Computed values

RPBE ΔSCF on r2SCAN+rVV10 geometries predicts that an I atom (bonded to 3 W of the surface) of reacted HI (split into I (on W) and H (on W)) on clean W(110) (coverage = 0.88/nm2) (remark: not checked against measurements; other products may be lower) has an I 3d5/2 BE shift (after adding the work function of the surface without adsorbates, reference: I attached to H in HI vapor) of -2.54 eV. r2SCAN ΔSCF on r2SCAN+rVV10 geometries predicts that an I atom (bonded to Si, and to Al of the surface) of intact adsorbed SiH2I2 on amorphous Al2O3 with 7.2 F atoms/nm² (coverage = 0.90/nm2) (remark: not checked against measurements; one small patch, and a learned potential made the glass; the surface is metastable, as it has a lower form) has an I 3d5/2 binding energy minus that of I bonded to Si in gaseous SiH2I2 of 0.46 eV, an I 3d5/2 BE shift, initial-state part (reference: I bonded to Si in gas-phase SiH2I2) of 1.35 eV and a screening contribution to the I 3d5/2 binding energy shift with respect to I bound to Si in gaseous SiH2I2 of -0.89 eV. PBEsol ΔSCF on r2SCAN+rVV10 geometries predicts that an I atom (bonded to Ti of the surface) of the adsorbed product of the step SiH2I2 → SiH2I* + I* on clean TiN(100) surface (coverage = 0.86/nm2) (remark: not checked against measurements; the program warned about the relaxation's electronic state; the product may have lower forms) has an I 3d5/2 BE shift (after adding the work function of the surface without adsorbates, reference: I attached to Si in SiH2I2 vapor) of -4.75 eV.